We ran DFT-PBEsol on a (10-11)-oriented Al2Mg surface in P-3m1 (5.1 Å film) and found that its density of states N(E) averaged over approximately E_F ± 0.2 eV is 0.422 states/eV per atom.